* bare TiN(100) vs. a-SiO2, σ(OH) = 4.1 nm⁻², initial uptake of bis(cyclopentadienyl)dihydridomolybdenum after the inhibitor bis(dimethylamino)dimethylsilane (100 Pa; a layer with a one-molecule gap in each cell wherever it stays), precursor pressure at the surface 10 Pa: transition-state theory on r2SCAN+rVV10 (no better than guessing on published processes) (remark: this method missed its lab check on sticking probabilities; first steps on ideal surfaces, not a film's selectivity; one patch of a glass that a learned potential made; the slab has a lower form; this approach missed its lab check on selectivity; uptake on SiO2 is rough; uptake on TiN(100) may be too high) log10 of the uptake rate on TiN(100) over that on SiO2 (150 °C) 27.8, log10 of the uptake rate on TiN(100) over that on SiO2 (250 °C) 23.3, log10 of the uptake rate on TiN(100) over that on SiO2 (350 °C) 20.2